First-principles data

| Formula | System | Method | Remark | Result |
|---|---|---|---|---|
| bare GaN(10-10) surface | ordered monolayer of the carboxylic acid C7H5F9O2 (R-COOH → RCOO* + H*, R = 1H,1H,2H,2H-perfluorohexyl, H* on a surface anion), 3.04 molecules/nm², 1 per cell | rev-vdW-DF2 | this kind of calculation missed its lab check; such changes were mostly too negative | work function change upon coating (vacuum level shift, no band bending) 0.05 eV |
| clean rhodium (111) surface | ordered monolayer of the phosphonic acid C2H7O3P (R-PO(OH)2 → RPO3H* + ½ H2, R = ethyl), 3.22 molecules/nm², 1 per cell | optB88-vdW on rev-vdW-DF2 geometries | this kind of calculation missed its lab check; such changes were mostly too negative; noisy by about 0.05 eV | overlayer-induced change in work function ΔW -1.45 eV |
| clean iridium (111) surface | ordered monolayer of the alcohol C18H38O (R-OH → RO* + ½ H2, R = octadecyl), 5.24 molecules/nm², 1 per cell | rev-vdW-DF2 | this kind of calculation missed its lab check; such changes were mostly too negative | overlayer-induced change in work function ΔW -1.24 eV |
| bare RuAl(110) surface | ordered monolayer of the thiol C11H22S (R-SH → RS* + ½ H2, R = undec-10-enyl), 3.99 molecules/nm², 1 per cell | r2SCAN+rVV10 on rev-vdW-DF2 geometries | this kind of calculation missed its lab check; r2SCAN+rVV10's magnetism here may be an artefact; such changes were mostly too negative | overlayer-induced change in work function ΔW -0.96 eV |
| bare Cu(110) | ordered monolayer of the thiol C8H18S (R-SH → RS* + ½ H2, R = octyl), 5.58 molecules per nm², 1 per cell | optB88-vdW on rev-vdW-DF2 geometries | this kind of calculation missed its lab check; without the metal adatoms that real thiolates bind; such changes were mostly too negative; noisy by about 0.05 eV; a thicker slab binds a little more weakly | overlayer-induced change in work function ΔW -0.68 eV |
| adsorbate-free α-Al$_2$O$_3$(1-102) | ordered monolayer of the alcohol C18H38O (R-OH → RO* + H*, R = octadecyl, H* on a surface anion), 2.74 molecules/nm², 2 per cell | optB88-vdW on rev-vdW-DF2 geometries | this kind of calculation missed its lab check; such changes were mostly too negative | work function change upon coating (vacuum level shift, no band bending) -0.61 eV |
| bare tetragonal SrTiO3(001), SrO-ended | ordered monolayer of the sulfonic acid C12H26O3S (R-SO3H → RSO3* + H*, R = dodecyl, H* on a surface anion), 2.2 molecules/nm², 2 per cell | r2SCAN+rVV10 on rev-vdW-DF2 geometries | this kind of calculation missed its lab check; such changes were mostly too negative | work function change upon coating (vacuum level shift, no band bending) 1.01 eV |
| bare CoSi2(111), ending in a Si-Co-Si trilayer | ordered monolayer of the carboxylic acid C7H6O2 (R-COOH → RCOO* + ½ H2, R = phenyl), 4.1 molecules/nm², 2 per cell | BEEF-vdW on rev-vdW-DF2 geometries | this kind of calculation missed its lab check; such changes were mostly too negative | overlayer-induced change in work function ΔW -2.53 eV |
| bare anatase TiO$_2$(101) slab | ordered monolayer of the carboxylic acid C12H22O2 (R-COOH → RCOO* + H*, R = undec-10-enyl, H* on a surface anion), 5.17 molecules/nm², 2 per cell | r2SCAN+rVV10 on rev-vdW-DF2 geometries | this kind of calculation missed its lab check; such changes were mostly too negative | work function change upon coating (vacuum level shift, no band bending) -0.33 eV |
| clean aluminum (111) surface | ordered monolayer of the phosphonic acid C12H11O3P (R-PO(OH)2 → RPO3H* + ½ H2, R = biphenyl-4-yl), 4.15 molecules/nm², 2 per cell | optB88-vdW on rev-vdW-DF2 geometries | this kind of calculation missed its lab check; such changes were mostly too negative; noisy by about 0.05 eV; a thicker slab binds a little more weakly; a proton has passed between the heads, so the equation gives their average form | overlayer-induced change in work function ΔW -1.72 eV |
| bare Ta(110) | ordered monolayer of the thiol C11H24S (R-SH → RS* + ½ H2, R = undecyl), 3.72 molecules per nm², 2 per cell | BEEF-vdW on rev-vdW-DF2 geometries | this kind of calculation missed its lab check; such changes were mostly too negative | overlayer-induced change in work function ΔW -2.00 eV |
| uncoated wurtzite-phase ZnO (10-10) | ordered monolayer of the carboxylic acid C12H22O2 (R-COOH → RCOO* + H*, R = undec-10-enyl, H* on a surface anion), 4.47 molecules/nm², 3 per cell | r2SCAN+rVV10 on rev-vdW-DF2 geometries | this kind of calculation missed its lab check; such changes were mostly too negative | work function change upon coating (vacuum level shift, no band bending) -0.25 eV |
| clean nickel (111) surface | ordered monolayer of the carboxylic acid C12H25NO2 (R-COOH → RCOO* + ½ H2, R = 11-aminoundecyl), 3.85 molecules/nm², 1 per cell | BEEF-vdW on rev-vdW-DF2 geometries | this kind of calculation missed its lab check; such changes were mostly too negative | overlayer-induced change in work function ΔW -1.77 eV |
| rutile SnO$_2$, clean (110) surface | ordered monolayer of the phosphonic acid C12H24F3O3P (R-PO(OH)2 → RPO3H* + H*, R = 12,12,12-trifluorododecyl, H* on a surface anion), 4.66 molecules/nm², 2 per cell | BEEF-vdW on rev-vdW-DF2 geometries | this kind of calculation missed its lab check; sensitive to the slab's thickness; such changes were mostly too negative; not every molecule is bonded to the surface | work function change upon coating (vacuum level shift, no band bending) -0.16 eV |
| unmodified ZrO$_2$(-111) in the monoclinic phase | ordered monolayer of the carboxylic acid C13H10O2 (R-COOH → RCOO* + H*, R = biphenyl-4-yl, H* on a surface anion), 2.25 molecules/nm², 1 per cell | r2SCAN+rVV10 on rev-vdW-DF2 geometries | this kind of calculation missed its lab check; such changes were mostly too negative | work function change upon coating (vacuum level shift, no band bending) -1.09 eV |
| clean platinum (111) surface | ordered monolayer of the alkyne C20H38 (R-C≡CH → RCC* + ½ H2, R = octadecyl), 5 molecules/nm², 1 per cell | optB88-vdW on rev-vdW-DF2 geometries | this kind of calculation missed its lab check; such changes were mostly too negative; noisy by about 0.05 eV | overlayer-induced change in work function ΔW -1.98 eV |